compound, symmetry, case, method, remark, result
Ga₇N₂P₄As, "R3m, rhombohedral", -, DFT-PBEsol, -, K0 93 GPa
Al₃CuNiRh, "P4mm, tetragonal", -, hybrid DFT (HSE06), -, K0 164 GPa
Au₄Si, "I4̄2m, tetragonal", under uniaxial strain of -3% in the [110] direction, DFT-PBEsol, -, mean atomic volume 17.4 Å³/atom
Ni₇Co, "Cmmm, orthorhombic", -, r2SCAN+rVV10, "doubtful: the run may have ended in a false, metastable or unconverged electronic or spin state", ΔEf 0.04 eV per atom
RhMoTiTa, "P4mm, tetragonal", -, DFT-PBEsol, -, mean atomic volume 15.4 Å³/atom
Sn₃Ge₅, "R3m, rhombohedral", -, r2SCAN-L, -, DOS within ~0.2 eV of EF 0.099 states/eV per atom
Cu₄SiGeTe₆, "Cm, monoclinic", -, DFT-PBEsol, -, ΔEf -0.05 eV per atom
GaCuLu, "P6₃/mmc, hexagonal", -, DFT-PBEsol, -, mean atomic volume 17.5 Å³/atom